Within harmonic transition-state theory on r2SCAN+rVV10//rev-vdW-DF2, the reaction Al(N(CH3)2)3I* → Al(N(CH3)2)2I* + N(CH3)2* on Al-terminated θ-CuAl2(001) (remark: the same calculation in rev-vdW-DF2 missed its lab check on barriers; DFT didn't follow the whole path) is found to have a 200 °C forward rate constant, log10(k/s⁻¹) of 4.8, a 300 °C forward rate constant, log10(k/s⁻¹) of 6.1, a 400 °C forward rate constant, log10(k/s⁻¹) of 7.1 and a log10 of the backward rate constant in site⁻¹ s⁻¹ at 300 °C and unit coverages of 2.0.

Within harmonic transition-state theory on RPBE//rev-vdW-DF2, the reaction RuCp2* → Ru(Cp)* + (Cp)* on Ru(0001) precovered with 1.3 (Cp) per nm² (1.59 nm² cell) (remark: DFT didn't follow the whole path; may be too fast, as any rise to the separated fragments isn't counted; the reactant is unbound in this method, so this means little) is found to have a 200 °C forward rate constant, log10(k/s⁻¹) of -8.9, a 300 °C forward rate constant, log10(k/s⁻¹) of -5.2 and a 400 °C forward rate constant, log10(k/s⁻¹) of -2.5.